Computed values

formula & space group & system & theory & remark & result \\
\hline
a-HfO$_2$ functionalized with OH at 6.7 groups/nm² & - & O atom (in a molecule with no bond to the surface; bonded to C; one of 6 alike) of intact adsorbed Mo(CO)6, surface coverage 0.84 nm⁻² & PBEsol ΔSCF on r²SCAN+rVV10 geometries & its lab check passed, but had no case like this; one small patch, and a learned potential made the glass & core-level O 1s binding energy (from the vacuum level of the adsorbate-free surface, calibrated to one measured line) 538.71 eV; core-level O 1s binding-energy shift (relative to the substrate's own line) 4.19 eV \\
a-Al$_2$O$_3$/($\bar{2}$01) β-Ga$_2$O$_3$ heterostructure & - & Ga atom (bonded to 5 O at 1.81 to 2.09 Å; 2.5 Å from the defect's centre; 0.1 Å into the β-Ga2O3 from the interface) at interstitial H (charge +1; 0.1 Å into the amorphous Al2O3 from the interface) in a stack & HSE06 ΔSCF & atoms' shifts narrowly missed their lab check; one small model of the interface; the glass has partly ordered & core-level Ga 2p binding-energy shift (relative to the mean line inside the β-Ga2O3 without the defect) 1.04 eV \\
quartz (SiO$_2$) & P3$_2$21, #154 & C$_\text{Si}$–H$_\text{i}$ center, net magnetization 0 μB (q = +1), 1 μB (q = 0), metastable geometry for q = 0 & r²SCAN & one charge is never the lowest (negative U); one vibration describes it poorly; such values missed their lab check & Huang Rhys factor (charge +1, from the geometry of charge 0) 39; effective phonon energy (charge +1, along the +1/0 configuration coordinate) 65 meV; Huang Rhys factor (charge 0, from the geometry of charge +1) 26; effective phonon energy (charge 0, along the +1/0 configuration coordinate) 69 meV; emission width at 0 K (hole capture at charge 0) 0.79 eV \\
SiO2 on Si(111) & - & O atom (bonded to 2 Si at 1.63 to 1.66 Å with an angle of 137°; 3.3 Å from the defect's centre; 0.8 Å into the amorphous SiO2 from the interface) at interstitial H (charge 0; spin moment 1 μB; 2.0 Å into the amorphous SiO2 from the interface) in a stack & r²SCAN ΔSCF on HSE06 geometries & atoms' shifts narrowly missed their lab check; one small model of the interface; the mean of any spin-split line; a bond of the stack has broken & core-level O 1s binding-energy shift (relative to the same atom without the defect) 0.01 eV \\
adsorbed N$_2$O on Rh(111) (cyclopentadienyl precoverage 1.9 nm⁻²) & - & 1.57 nm² surface supercell & optB88-vdW//rev-vdW-DF2 & the same calculation in rev-vdW-DF2 missed its lab check on clean surfaces; the clean surface's cell may differ in width & change in adsorption energy from the clean surface (positive if weaker) -0.28 eV \\
zinc-blende InP & F-43m & interstitial H next to interstitial H, charge 0, D2d symmetry, local vibrational mode: the highest of 3, mainly a stretch of H-H & r²SCAN & - & share of the mode's kinetic energy (on one of the defect's two H) 0.50; share of the mode's kinetic energy (on the other of the defect's two H) 0.50; angle of the motion from a ⟨100⟩ direction (for the other of the defect's two H) 3 degrees \\
Si (001) (2×1 phase, H-capped elsewhere) & - & band of the bend of SiH bonded to three Si (2 modes per cell) at the reacting site after the step Ge2H6(g) → Ge2H5* + H* (at the two atoms of one dimer (bare Si and bare Si)), 2.4 nm² supercell & r²SCAN+rVV10 & not checked against measurements; the product may have lower forms & infrared intensity (per cell, field normal to the surface) 1.8 km/mol \\
adsorbate-free Ru(0001) & - & band of the antisymmetric N-C stretch of CH3 bonded to N (mixed with the rock of CH3 bonded to N; one mode per cell) at the reacting site before the step NMe2* → NMe* + CH3* (earlier: NMe2 is adsorbed alone), 1.0 nm² supercell & PBEsol & - & mean length of the stretching bonds 1.458 Å \\
AlN(10$\bar{1}$0) with every top-layer Al capped by one NH$_2$ group and every top-layer N capped by one H & - & recoil ejection of NH2 from the surface, T = 0 K, supercell area 0.93 nm², one trajectory following a 5.448 eV outward normal recoil of the whole NH$_2$ species, with its N atom 0.77 Å deeper than the topmost atom and 1 N–Al bond to the surface & r²SCAN molecular dynamics & - & force pulling the NH2 back (at 6.89 fs) 3.30 eV/Å; force pulling the NH2 back (at 14.95 fs) 2.74 eV/Å; force pulling the NH2 back (at 25.42 fs) 1.91 eV/Å; force pulling the NH2 back (at 38.92 fs) 0.68 eV/Å; force pulling the NH2 back (at 55.42 fs) 0.32 eV/Å; force pulling the NH2 back (at 73.42 fs) 0.26 eV/Å \\
cubic Ge & Fd$\bar{3}$m, #227 & oxygen replacing germanium at the intrinsic stacking fault on the (111) plane, 0 charge state, referenced to the corresponding site in the bulk & HSE06 on r²SCAN geometries (VASP) & not checked against measurements & site energy (0.4 Å from the fault's middle, in hexagonal stacking) -0.121 eV; site energy (2.9 Å from the fault's middle, in hexagonal stacking) -0.014 eV \\
adsorbate-free InAs(110) & - & etch step CF3I(g) → CF3 (on 1 In) + I (on 1 As) (CF3I breaking its C-I bond), surface unit cell of 1.57 nm² & ωB97M-V//r²SCAN+rVV10 & not checked against measurements & adsorption energy before reaction (negative if bound) -0.55 eV; reaction energy (from the separated reactants to the product) -0.70 eV \\
bare GaN(10-10) & - & ordered monolayer of the carboxylic acid C13H26O2 (R-COOH → RCOO* + H*, R = dodecyl, H* on a surface anion) & r²SCAN+rVV10 on rev-vdW-DF2 geometries & this kind of calculation missed its lab check & packing density with the lowest energy per molecule (out of 2.43, 3.04 and 4.06) 3.04 molecules/nm² \\
hydrogenated amorphous silicon carbide (SiC:H) with 42% H (modelled as Si40C44H60) & - & reaction Si-CH3 + H2S → Si-SH + CH4 of one molecule with one Si-CH3 bond, at one 1.87 Å bond picked for a low transition state, with the attacked Si bonded to 1 H and 3 C, and the leaving C to 3 H and 1 Si at angles of 107°, 112° and 114° to the bond, before the molecule comes & r²SCAN+rVV10 & the glass is a bond-switching model & Bader charge of the attacked Si 2.70 e; Bader charge of the leaving C -0.74 e \\
gaseous RhBr & - & name: rhodium monobromide & binary-encounter-Bethe (BEB) theory on G0W0 levels//ωB97X-D3(BJ) & not checked against measurements & electron-impact ionization rate coefficient (Maxwellian electrons, kT = 2 eV) 7e-16 m³/s; electron-impact ionization rate coefficient (Maxwellian electrons, kT = 3 eV) 4.6e-15 m³/s; electron-impact ionization rate coefficient (Maxwellian electrons, kT = 5 eV) 2.4e-14 m³/s; electron-impact ionization rate coefficient (Maxwellian electrons, kT = 10 eV) 1e-13 m³/s \\
NH$_2$/NH-terminated β-Si$_3$N$_4$(0001) (6.0 and 6.0 nm⁻², respectively) & - & etch step (*N)2SiF2 + HF(g) + HF(g) → (*N)SiF3 + *NH + HF(g) (HF breaking the Si-N back bond, with a second HF as the proton's relay; once the site has reacted with 1 HF; the site also has a dative bond to *NH2), surface unit cell of 1.50 nm² & ωB97M-V//r²SCAN+rVV10 & r2SCAN+rVV10 missed its lab check on barriers; a barrierless path may exist; a higher saddle may lie on the way; a lower path may exist; the saddle covers only a later part of the step & activation barrier (from the adsorbed state) 1.08 eV; transition-state energy (relative to the separated reactants) -0.37 eV \\
wurtzite GaN with Mg on 16.7% of the cation sites and Ge on 16.7% of the cation sites & - & stress-free, one quasi-random Ga32Mg8Ge8N48 cell, lowest unconstrained path found for polarization reversal in 48 formula units & r²SCAN & not checked against measurements & switching barrier 101.3 meV per formula unit \\
ZnTe & F-43m & N on Te's site, charge -1, Td symmetry, atom: the defect's N, with 4 Zn as neighbours & r²SCAN & - & on-site force constant (stiffest axis, with all other atoms held) 12.4 eV/Å²; on-site force constant (middle axis, with all other atoms held) 12.4 eV/Å²; on-site force constant (softest axis, with all other atoms held) 12.3 eV/Å² \\
hydroxylated MgO(111) surface (13.1 bridging OH/nm²) & - & band of the Mg-O stretch of OH bonded to three Mg (2 modes per cell) at the reacting site after the step O-H* + MoO2Cl2 → O-MoO2Cl* + HCl, 0.9 nm² supercell & r²SCAN+rVV10 & the product may have lower forms; less sure, as it couples to atoms that were held & share of the named motion in the band 73 % \\
2D heterojunction of monolayer GaS and polar α-In$_2$Se$_3$-structured monolayer Ga$_2$Te$_3$ & - & √3×√3 polar layer rotated 30° and strained to the 2×2 GaS lattice, octahedrally coordinated side toward the overlayer, polarization away from it & optB86b-vdW & not checked against measurements & electrostatic potential step (vacuum above minus below) -0.676 V \\
a-In-Zn-O (cation ratio In:Zn = 5:1) & - & O atom (bonded to 3 In at 2.04 to 2.20 Å), no defects, quench #5 & HSE06 on r²SCAN geometries & such values missed their lab check; a learned potential made the glass & quadrupole coupling C_Q of ¹⁷O 3.17 MHz \\
Me-amd adsorbates on Ni$_2$Al$_3$(10$\bar{1}$1) with Al termination & - & 1.93 nm² cell, Me-amd: N,N'-dimethylacetamidinate & rev-vdW-DF2 & a forced packing, past saturation & work function (4.1 per nm²) 1.69 eV; mean Bader charge per adsorbate (4.1 per nm²) -1.01 e \\
cubic BP & - & Ge$_\text{P}$ center, q = -1 & HSE06 (partly with r²SCAN force constants) + T-matrix & not checked against measurements & lowest resonant phonon-scattering frequency (sharp or broad, from the scattering phase shifts) 6.0 THz \\
cubic calcium oxide (CaO) & Fm$\bar{3}$m, #225 & under uniaxial tension along [100], all other stress components relaxed & PBEsol & past the first instability in r2SCAN & true tensile stress (at 10% tensile strain) 11.1 GPa; true tensile stress (at 12.5% tensile strain) 11.9 GPa; true tensile stress (at 15% tensile strain) 12.4 GPa; true tensile stress (at 17.5% tensile strain) 12.5 GPa; true tensile stress (at 20% tensile strain) 12.4 GPa; true tensile stress (at 22.5% tensile strain) 12.2 GPa \\
the reaction Cu(hfac)(cod)* → Cu(cod)* + hfac* on Al-terminated θ-CuAl2(001) precovered with 15.9 Al per nm² & - & 1.83 nm² cell, cod: 1,5-cyclooctadiene, hfac: hexafluoroacetylacetonate & harmonic transition-state theory on r²SCAN+rVV10//rev-vdW-DF2 & the same calculation in rev-vdW-DF2 missed its lab check on clean surfaces' barriers; the saddle has no imaginary mode on a rigid slab; may be too fast, as any rise to the separated fragments isn't counted & log10 of the reaction probability per collision from the gas (300 °C) 0.0 \\
Hf/N-terminated HfN(100) with adsorbed cyclo-C(CH)CHCHCHCH & - & - & rev-vdW-DF2 & - & net Bader charge on the adsorbate -1.59 e; work function change on adsorption (one adsorbate per 1.03 nm²) 0.42 eV; highest harmonic wavenumber of the adsorbate 3127 cm-1 \\
cubic Ag & Fm$\bar{3}$m, #225 & Pb solute atom at an Ag lattice site, coherent TB on (111), & RPBE on rescaled r²SCAN geometries (VASP) & not checked against measurements & segregation energy (on the site nearest the fault plane, negative if bound) -0.016 eV \\
bare Ni(111) substrate & - & ordered monolayer of the amine C12H27N (R-NH2 → RNH2*, R = dodecyl), coverage 4.81 molecules nm⁻², 1 per surface cell & optB88-vdW on rev-vdW-DF2 geometries & this kind of calculation missed its lab check; such changes were mostly too negative; noisy by about 0.05 eV & change in work function on coating -3.15 eV \\
a-In-Zn-O (cation ratio In:Zn = 1:2) & - & Zn atom (neighbours O at 1.89, 1.96 and 2.02 Å; H at 1.68 Å; nearest metal Zn at 2.73 Å; 1.68 Å from the defect) at an O vacancy holding one H (charge +1; as H on metal; the missing O was bonded to 1 In and 3 Zn; nearest metals Zn at 1.7 Å, In at 1.9 Å, Zn at 2.2 Å, Zn at 2.7 Å and In at 3.3 Å) & r²SCAN & not checked against measurements; a learned potential made the glass; without the cell's charged background, about 0.2 eV higher per unit of positive charge; with the core hole its sign may differ & initial-state Zn 1s binding-energy shift (relative to its element's mean in the defect-free film) 1.03 eV; initial-state Zn 1s binding-energy shift (relative to the same atom without the defect) 0.89 eV \\
β-Ga$_2$O$_3$ (C2/m) with substitutional Se_O at a concentration of 3.2×10²¹ cm⁻³ (5.56% of O sites) & - & neutral dopants in periodic images, 3 Ga neighbours, 1 tetrahedral, cell of undoped host at r2SCAN, no SOC & HSE06 on r²SCAN geometries & not checked against measurements & number of free carriers per dopant in the host's bands 0.00; theoretical band gap of the undoped host 4.151 eV; theoretical gap between the doped cell's filled and empty bands (at the sampled k-points) 2.838 eV \\
amorphous Ga-Zn oxide (Ga:Zn = 5:1) & - & Zn atom (bonded to 5 O; 3.53 Å from the defect) at an O vacancy (charge 0; the missing O was bonded to 3 Ga; nearest metals Ga at 1.5 Å, Ga at 1.6 Å, Ga at 2.3 Å, Ga at 3.4 Å and Ga at 3.4 Å) & r²SCAN & such values missed their lab check; a learned potential made the glass; the sign means little, as η is near 1 & quadrupole coupling C_Q of ⁶⁷Zn 12.8 MHz; field-gradient asymmetry η 0.96 \\
mixed-dimer (2×4) reconstruction of clean GaP(001) & - & neutral Si atom on Ga's site, surface cell area 2.36 nm² & r²SCAN+rVV10 & this method missed its lab check; the reference's carrier lies at the surface, so it depends on that one's depth & segregation energy from the sixth atomic layer to the top atomic layer (negative if favourable) -0.38 eV; segregation energy from the sixth atomic layer to the second atomic layer (a fourfold site next to one cation) (negative if favourable) -0.51 eV; segregation energy from the sixth atomic layer to the second atomic layer (a fourfold site next to two cations) (negative if favourable) -0.53 eV; segregation energy from the sixth atomic layer to the second atomic layer (a threefold site next to one cation) (negative if favourable) -0.32 eV; segregation energy from the sixth atomic layer to the fourth atomic layer (negative if favourable) -0.38 eV \\
Al7BN8 & Cm & Fe on Al's site, an ordered alloy, on the 4b site with 4 N neighbours at a mean 1.90 Å & DD-RSH-CAM & this method missed its lab check on levels & zero phonon line (hole capture at charge -1) 3.75 eV; relaxation energy (hole capture at charge -1) 0.77 eV; mean phonon energy (hole capture at charge -1) 89 meV; lower bound on the Huang Rhys factor (hole capture at charge -1) 8.6; classical barrier to nonradiative capture (hole capture at charge -1) 2.90 eV; emission peak if radiative (hole capture at charge -1) 2.99 eV \\